First-principles data

| compound | space group | case | functional | enthalpy of formation [eV/atom] |
|---|---|---|---|---|
| TaPt₂B | Cmcm, orthorhombic | non-spin-polarized | r2SCAN | -0.56 |